With r²SCAN+U, we obtain for PbVF7 (space group Pm) a static εr of 19.5.

With DFT (r2SCAN), we obtain for CsLi3(N3)4 (space group C2) a static εr of 5.0.

Calculations on AuMo2S4Br (space group Pmm2) with r²SCAN+rVV10 yield a static εr of 9.3.

Calculations on sodium calcium thorium oxide (Na2Ca2ThO5) (space group C2/m) with DFT (r2SCAN) yield a static εr of 14.1.

With PBE+U, we obtain for CsNiO2 (space group C2/m) a static εr of 7.8.

Calculations on lithium silver cobalt oxide (LiAgCo2O4) (space group P63/mmc) with r²SCAN+U yield a static εr of 11.6.

With r²SCAN+rVV10, we obtain for ordered Sr0.5Ca0.5Cu2S2 (space group P-3m1) a static εr of 12.2.

With r²SCAN+D4, we obtain for boron oxyfluoride (BOF) (space group Pmn21) a static εr of 4.5.

Calculations on HT-CuCN (space group R3m) with DFT (r2SCAN) yield a static εr of 4.8.

With DFT (r2SCAN), we obtain for Be3P4O13 (space group P1) a static εr of 4.5.

Calculations on Mg4Mn5(AsO4)6 (space group P21/c) with PBEsol+U yield a static εr of 7.9.

Calculations on rubidium yttrium chloride (Rb3YCl6) (space group R-3c) with hybrid DFT (HSE06) yield a static εr of 6.2.

With r²SCAN+D4, we obtain for ordered Se4I0.5Br0.5 (space group P1) a static εr of 9.9.

With r²SCAN+rVV10, we obtain for CdIn2Se4 (space group I-42m) a static εr of 10.3.

With DFT (r2SCAN), we obtain for double perovskite Sr2LuTaO6 a static εr of 27.1.

With r²SCAN+rVV10, we obtain for AsSeI (space group P3m1) a static εr of 65.5.

With r²SCAN+rVV10, we obtain for lead hydroxide (Pb(OH)2) (space group Fdd2) a static εr of 17.0.

Calculations on GaGeBr5 (space group P-1) with r²SCAN+D4 yield a static εr of 7.7.

Calculations on sodium silver lead fluoride (NaAgPb2F6) (space group R3) with r²SCAN+rVV10 yield a static εr of 13.9.

With DFT (r2SCAN), we obtain for La2(CN2)3 (space group C2/m) a static εr of 12.0.

With PBEsol+U, we obtain for Mn2F5 (space group C2/m) a static εr of 7.0.

With DFT (PBEsol), we obtain for cubic perovskite RbPdF3 a static εr of 27.5.

Calculations on rubidium lead antimonide (RbPbSb) (space group Imm2) with r²SCAN+rVV10 yield a static εr of 21.7.

Calculations on Be3OF4 (space group Amm2) with DFT (r2SCAN) yield a static εr of 4.2.